1. CuPd (space group Pm-3m), in tension along [111], other stresses relaxed: r²SCAN (remark: past the first instability in r2SCAN) deformation energy ΔE at 10% strain in tension 67.9 meV per atom, deformation energy ΔE at 12.5% strain in tension 97.2 meV per atom, deformation energy ΔE at 15% strain in tension 128.2 meV per atom, deformation energy ΔE at 17.5% strain in tension 159.9 meV per atom, deformation energy ΔE at 20% strain in tension 191.6 meV per atom, deformation energy ΔE at 22.5% strain in tension 222.6 meV per atom
2. gaseous Rh(NH2)3F3: ωB97X-D3(BJ) (remark: spin-contaminated) molecular dipole moment 4.03 D